Calculated properties

Q: What does LAK on r2SCAN geometries give for an H atom (neighbours Ga at 1.66 Å (which has 4 O), In at 2.31 Å (4 O); nearest O at 2.62 and 2.62 Å) at an O vacancy holding one H (charge +1; as H on metal; the missing O was bonded to 2 In and 1 Ga; nearest metals Ga at 1.9 Å, In at 2.3 Å, In at 2.6 Å, Zn at 2.8 Å and In at 3.1 Å) in a-InGaZnO4 (cooling rate 270 K/ps) (remark: such values missed their lab check, which had only other elements; a learned potential made the glass)?
A: The quadrupole coupling C_Q of ²H is 0.058 MHz and the field-gradient asymmetry η is 0.15.